Calculated properties

Task: estimate the HSE result for Mo2RuNi (P4/mmm).
Answer: computed energy band gap 0.00 eV

Q: What does MS1 give for SrCaAl4O8 (Pm) (remark: doubtful)?
A: The harmonic mean of the directional hole effective masses is 1.051 m₀.

Task: estimate the rev-vdW-DF2 result for LiIn2SbTe2 (I-4m2).
Answer: volume per atom 34.4 Å³/atom

Q: What does r²SCAN give for InGa6P7 (Imm2) (+2.4% biaxial strain in the (001) plane)?
A: The total (electronic + ionic) dielectric constant is 12.1.

Task: estimate the r2SCAN+D3(BJ) result for V2Se (P4/nmm).
Answer: a 3.129 Å, unit cell dimension c 9.470 Å, mass density 6.479 g/cm^3, average nearest-neighbour interatomic distance 2.533 Å and Se–neighbour distance averaged over the 5 closest atoms 2.524 Å

Task: estimate the AM05 result for AuAg (C2/m).
Answer: density of electronic states g(E) within roughly 0.4 eV on either side of the Fermi level 0.258 states/eV per atom

Task: estimate the GGA-PBEsol result for FrLiHgS2 (I-4m2) (remark: without LO-TO splitting).
Answer: maximum zone-center phonon frequency (no LO-TO splitting) 300 cm^-1

Q: What does HSE give for Au2Mn (C2/m)?
A: The computed energy band gap is 0.00 eV.